DFT results

Compound  Space group  System  Functional  Remark  Result
Rh2Pt7  #162  neutral vacant Pt site (Va_{Pt}) (next to 10 Pt and 2 Rh), 27-atom cell  rev-vdW-DF2  -  DOS near EF (about ±0.4 eV) 1.504 states/eV per atom
HfZr4MoN6  #6  neutral Mo antisite on the Zr site (Mo_{Zr}) (site 2 of 4), 24-atom cell  r²SCAN+SOC  -  DOS near EF (about ±0.4 eV) 0.428 states/eV per atom
yttrium hexaboride  #221  Y-site Ba (Ba_{Y}), 1 in 4  DFT-r2SCAN  -  DOS near EF (about ±0.4 eV) 0.112 states/eV per atom
Cr3As  #223  neutral vacant Cr site (Va_{Cr}), 32-atom cell  BLYP  -  DOS near EF (about ±0.4 eV) 0.862 states/eV per atom; DOS spin polarization near EF -0.50 %; total spin magnetic moment of the cell 0.740 μB; largest single-site spin moment (m_max) 0.572 μB
PdAl3  #11  -  DFT-HSE06  -  DOS near EF (about ±0.4 eV) 0.218 states/eV per atom
Mg3CuS2Te2  #5  -  DFT-PBEsol  -  DOS near EF (about ±0.4 eV) 0.463 states/eV per atom; enthalpy of mixing ΔH_mix from the I-42d end members Cu2STe and Mg2STe 80.58 meV per atom
Au2Sn2Sb  #36  Sn-site Si (Si_{Sn}) (next to 3 Au and 1 Sb), 1 in 12  DFT-HSE06  -  DOS near EF (about ±0.4 eV) 0.336 states/eV per atom
Nb2Fe  #140  -  DFT-r2SCAN  -  DOS near EF (about ±0.4 eV) 1.096 states/eV per atom
Sr2Rh3Zn  R-3m  -  DFT-r2SCAN  -  DOS near EF (about ±0.4 eV) 0.828 states/eV per atom
ordered Ba0.75Sr0.25Mg2  #160  Mg-site Sn (Sn_{Mg}) (site 4 of 4), 1 in 32  DFT-r2SCAN  -  DOS near EF (about ±0.4 eV) 0.785 states/eV per atom
Nb2Rh9Zn  #123  -  DFT (LDA)  -  DOS near EF (about ±0.4 eV) 0.880 states/eV per atom
TaNb5Co7  #160  Nb-site Sn (Sn_{Nb}) (site 5 of 5), 20% Sn  DFT-HSE06  doubtful: the cell isn't fully relaxed  DOS near EF (about ±0.4 eV) 0.546 states/eV per atom; DOS spin polarization near EF -3.40 %; total spin magnetic moment of the cell 15.08 μB; largest single-site spin moment (m_max) 2.138 μB
Ti3Ta2NbRu6  I4/mmm  neutral Ru vacancy (next to 2 Nb, 2 Ta and 4 Ti), 24-atom cell  DFT-HSE06  -  DOS near EF (about ±0.4 eV) 0.408 states/eV per atom
L12 titanium trialuminide  -  -  DFT-PBEsol  -  DOS near EF (about ±0.4 eV) 0.555 states/eV per atom
VRu2Ga  #225  neutral Ru antisite on the Ga site (Ru_{Ga}), 32-atom cell  DFT-r2SCAN  -  DOS near EF (about ±0.4 eV) 0.345 states/eV per atom
Zr4GaC2  #63  -  r²SCAN-L  -  DOS near EF (about ±0.4 eV) 0.500 states/eV per atom